Simulation summary

When the band of the antisymmetric N-C stretch of CH2 bonded to C and N (mixed with the rock of CH3 bonded to C; rock of CH2 bonded to C and N; one mode per cell) at the reacting site after the step O-H* + SiMe3(NEt2) → O-SiMe2(NEt2)* + CH4 on amorphous SiO2 with 4.1 OH per nm² (1.5 nm² cell) is calculated with rev-vdW-DF2 (remark: not checked against measurements; one small patch, and a learned potential made the glass; the product may have lower forms), the infrared intensity (per cell, field normal to the surface) is 42 km/mol.